Simulation summary

low-density amorphous structure of InGaZnO4 at 5.53 grams per cubic centimetre, O atom (neighbours Zn at 1.96 Å (which has 4 O), In at 2.08 Å (4 O), In at 2.13 Å (5 O), In at 2.46 Å (5 O); 2.51 Å from the defect) at an O vacancy (charge +2; the missing O was bonded to 1 In, 1 Ga and 1 Zn; nearest metals Ga at 2.0 Å, Zn at 2.1 Å, In at 2.3 Å, Ga at 2.6 Å and Ga at 3.3 Å), 1 eV smearing, energy calibration from the experimental ZnO peak position by LAK with a full core hole on r²SCAN geometries (remark: such values missed their lab check; a learned potential made the glass; includes a lasting rearrangement of the glass) → oxygen K-edge XAS onset (0.25 Mb cross-section threshold) 531.18 eV, centroid energy of the O K-edge absorption spectrum between 528 and 548 eV 538.01 eV, energy of the 1st of 3 peaks in the oxygen K-edge X-ray absorption spectrum 535.2 eV, position of the 2nd of 3 oxygen K-edge absorption peaks 537.6 eV, position of the 3rd of 3 oxygen K-edge X-ray absorption peaks 541.8 eV
amorphous mixed oxide of indium, gallium and zinc in the atomic proportions 1:1:2, mean spectrum of 32 random O atoms, non-defective, convolved with a 1 eV broadening function, energies calibrated using the peak observed for ZnO by r²SCAN with a full core hole (remark: such values missed their lab check; a learned potential made the glass) → oxygen K-edge XAS onset (0.25 Mb cross-section threshold) 532.02 eV, centroid energy of the O K-edge absorption spectrum between 528 and 548 eV 538.56 eV, O K-edge XAS peak position (only peak) 534.5 eV
amorphous mixed oxide of indium, gallium and zinc in the atomic proportions 5:1:6, O atom (neighbours Ga at 1.86 Å (which has 4 O), Zn at 1.99 Å (4 O), Zn at 2.05 Å (4 O), Zn at 2.14 Å (4 O)), defect-free, melt-quenched sample 3, broadened by 1 eV, energy scale aligned to the experimental peak of ZnO by r²SCAN with half a core hole (remark: such values missed their lab check; a learned potential made the glass) → oxygen K-edge XAS onset (0.25 Mb cross-section threshold) 532.51 eV, centroid energy of the O K-edge absorption spectrum between 528 and 548 eV 538.64 eV, O K-edge XAS peak position (only peak) 535.5 eV
amorphous In-Zn-O with In:Zn = 1:3, O atom (neighbours Zn at 1.89 Å (which has 4 O), Zn at 1.94 Å (4 O), Zn at 1.98 Å (4 O), Zn at 2.08 Å (4 O)), defect-free, melt-quenched sample 2, broadened by 1 eV, energy scale aligned to the experimental peak of ZnO by r²SCAN with a full core hole (remark: such values missed their lab check; a learned potential made the glass) → oxygen K-edge XAS onset (0.25 Mb cross-section threshold) 532.27 eV, centroid energy of the O K-edge absorption spectrum between 528 and 548 eV 538.74 eV, energy of the 1st of 3 peaks in the oxygen K-edge X-ray absorption spectrum 534.7 eV, position of the 2nd of 3 oxygen K-edge absorption peaks 537.6 eV, position of the 3rd of 3 oxygen K-edge X-ray absorption peaks 545.1 eV
amorphous mixed oxide of indium, gallium and zinc in the atomic proportions 4:2:3, O atom (neighbours Ga at 1.88 Å (which has 4 O), In at 2.05 Å (5 O), In at 2.06 Å (5 O); 2.43 Å from the defect) at an O vacancy (charge 0; the missing O was bonded to 3 In and 1 Zn; nearest metals Zn at 1.8 Å, In at 2.1 Å, In at 2.6 Å, In at 2.7 Å and Ga at 3.1 Å), 1 eV smearing, energy calibration from the experimental ZnO peak position by r²SCAN with half a core hole (remark: such values missed their lab check; a learned potential made the glass) → oxygen K-edge XAS onset (0.25 Mb cross-section threshold) 531.21 eV, centroid energy of the O K-edge absorption spectrum between 528 and 548 eV 538.75 eV, energy of the 1st of 5 peaks in the oxygen K-edge X-ray absorption spectrum 532.8 eV, position of the 2nd of 5 oxygen K-edge absorption peaks 534.9 eV, position of the 3rd of 5 oxygen K-edge X-ray absorption peaks 537.0 eV, oxygen K-edge absorption peak energy (4th of 5 peaks) 539.3 eV
amorphous mixed oxide of indium, gallium and zinc in the atomic proportions 1:3:6, O atom (neighbours Zn at 1.93 Å (which has 4 O), Zn at 2.02 Å (5 O), Zn at 2.05 Å (4 O), In at 2.12 Å (5 O)), defect-free, melt-quenched sample 3, broadened by 1 eV, energy scale aligned to the experimental peak of ZnO by r²SCAN with half a core hole (remark: such values missed their lab check; a learned potential made the glass) → oxygen K-edge XAS onset (0.25 Mb cross-section threshold) 531.65 eV, centroid energy of the O K-edge absorption spectrum between 528 and 548 eV 539.05 eV, energy of the 1st of 4 peaks in the oxygen K-edge X-ray absorption spectrum 534.4 eV, position of the 2nd of 4 oxygen K-edge absorption peaks 536.0 eV, position of the 3rd of 4 oxygen K-edge X-ray absorption peaks 537.8 eV, oxygen K-edge absorption peak energy (4th of 4 peaks) 541.2 eV
amorphous mixed oxide of indium, gallium and zinc in the atomic proportions 2:1:2, O atom (neighbours Zn at 1.91 Å (which has 4 O), Zn at 2.08 Å (4 O), In at 2.09 Å (5 O), In at 2.22 Å (5 O)), defect-free, melt-quenched sample 3, broadened by 1 eV, energy scale aligned to the experimental peak of ZnO by r²SCAN with a full core hole (remark: such values missed their lab check; a learned potential made the glass) → oxygen K-edge XAS onset (0.25 Mb cross-section threshold) 531.82 eV, centroid energy of the O K-edge absorption spectrum between 528 and 548 eV 538.74 eV, energy of the 1st of 3 peaks in the oxygen K-edge X-ray absorption spectrum 534.2 eV, position of the 2nd of 3 oxygen K-edge absorption peaks 537.5 eV, position of the 3rd of 3 oxygen K-edge X-ray absorption peaks 542.5 eV
glassy Ga2O3, O atom (neighbours Ga at 1.93 Å (which has 4 O), Ga at 1.94 Å (4 O), Ga at 2.07 Å (5 O), Ga at 2.30 Å (5 O)), defect-free, melt-quenched sample 1, broadened by 1 eV, energy scale aligned to the experimental peak of ZnO by r²SCAN with a full core hole (remark: such values missed their lab check; a learned potential made the glass) → oxygen K-edge XAS onset (0.25 Mb cross-section threshold) 533.05 eV, centroid energy of the O K-edge absorption spectrum between 528 and 548 eV 538.32 eV, energy of the 1st of 2 peaks in the oxygen K-edge X-ray absorption spectrum 534.5 eV, position of the 2nd of 2 oxygen K-edge absorption peaks 538.9 eV
amorphous In-Zn-O with In:Zn = 1:1, O atom (neighbours Zn at 2.02 Å (which has 4 O), In at 2.11 Å (6 O), In at 2.14 Å (6 O), In at 2.19 Å (6 O)), defect-free, melt-quenched sample 3, broadened by 1 eV, energy scale aligned to the experimental peak of ZnO by LAK with a full core hole on r²SCAN geometries (remark: such values missed their lab check; a learned potential made the glass) → oxygen K-edge XAS onset (0.25 Mb cross-section threshold) 531.64 eV, centroid energy of the O K-edge absorption spectrum between 528 and 548 eV 538.34 eV, O K-edge XAS peak position (only peak) 537.8 eV
glassy In2O3, O atom (of a hydroxyl; neighbours In at 2.17 Å (which has 6 O), In at 2.35 Å (6 O); H at 0.995 Å; 0.99 Å from the defect) at interstitial H (charge +1; as a hydroxyl; nearest metals In at 2.4 Å, In at 2.4 Å, In at 2.8 Å, In at 2.9 Å and In at 3.3 Å), 1 eV smearing, energy calibration from the experimental ZnO peak position by r²SCAN with half a core hole (remark: such values missed their lab check; a learned potential made the glass) → oxygen K-edge XAS onset (0.25 Mb cross-section threshold) 532.44 eV, centroid energy of the O K-edge absorption spectrum between 528 and 548 eV 539.62 eV, energy of the 1st of 5 peaks in the oxygen K-edge X-ray absorption spectrum 534.2 eV, position of the 2nd of 5 oxygen K-edge absorption peaks 537.2 eV, position of the 3rd of 5 oxygen K-edge X-ray absorption peaks 539.6 eV, oxygen K-edge absorption peak energy (4th of 5 peaks) 541.1 eV
amorphous In-Ga oxide (In:Ga = 1:1), O atom (neighbours Ga at 1.86 Å (which has 4 O), Ga at 1.90 Å (4 O), Ga at 1.92 Å (4 O); 2.61 Å from the defect) at an O vacancy (charge 0; the missing O was bonded to 2 In and 1 Ga; nearest metals In at 1.6 Å, In at 1.8 Å, Ga at 2.2 Å, Ga at 3.6 Å and Ga at 3.7 Å), 1 eV broadening, energy scale calibrated to ZnO's measured peak by LAK with a full core hole on r²SCAN geometries (remark: such values missed their lab check; a learned potential made the glass) → oxygen K-edge XAS onset (0.25 Mb cross-section threshold) 533.08 eV, centroid energy of the O K-edge absorption spectrum between 528 and 548 eV 538.48 eV, O K-edge XAS peak position (only peak) 535.3 eV
amorphous mixed oxide of indium, gallium and zinc in the atomic proportions 1:3:2, O atom (neighbours Ga at 1.85 Å (which has 4 O), Ga at 1.89 Å (4 O), Zn at 1.98 Å (4 O)), defect-free, melt-quenched sample 1, broadened by 1 eV, energy scale aligned to the experimental peak of ZnO by r²SCAN with a full core hole (remark: such values missed their lab check; a learned potential made the glass) → oxygen K-edge XAS onset (0.25 Mb cross-section threshold) 532.73 eV, centroid energy of the O K-edge absorption spectrum between 528 and 548 eV 538.50 eV, energy of the 1st of 3 peaks in the oxygen K-edge X-ray absorption spectrum 535.2 eV, position of the 2nd of 3 oxygen K-edge absorption peaks 539.9 eV, position of the 3rd of 3 oxygen K-edge X-ray absorption peaks 544.2 eV